Calculated properties

PBE gives CaMgIn (space group No. 62) a modulus of rigidity (G) of 17 GPa and a modulus of elasticity in tension of 43 GPa.
r2SCAN gives ScCo<sub>2</sub>C<sub>2</sub> (space group No. 164) a modulus of rigidity (G) of 117 GPa and a modulus of elasticity in tension of 300 GPa.
r2SCAN predicts that MgRuIrSi (space group No. 216) has a modulus of rigidity (G) of 112 GPa and a modulus of elasticity in tension of 289 GPa.
r2SCAN gives LuNiSi<sub>2</sub> (space group No. 71) a modulus of rigidity (G) of 82.9 GPa and a modulus of elasticity in tension of 206 GPa.
r2SCAN predicts that ZrNiSi (space group No. 62) has a modulus of rigidity (G) of 108 GPa and a modulus of elasticity in tension of 267 GPa.
r2SCAN+rVV10 gives Ag3PS4 (space group Pmn21) a modulus of rigidity (G) of 14 GPa and a modulus of elasticity in tension of 40 GPa.
r2SCAN+rVV10 gives Sr<sub>2</sub>Cr(BO<sub>3</sub>)<sub>2</sub> (space group No. 12) a modulus of rigidity (G) of 42.4 GPa and a modulus of elasticity in tension of 110 GPa.
r2SCAN+rVV10 gives AgPbI<sub>3</sub> (space group No. 12) a modulus of rigidity (G) of 5 GPa and a modulus of elasticity in tension of 15 GPa.